W$_2$FeSrBa$_4$O$_{12}$ (P2/m, no. 10) | r2SCAN+U | volume: 15 Å³/atom
BaYZrN3 (C2/c) | HSEsol | static dielectric constant: 32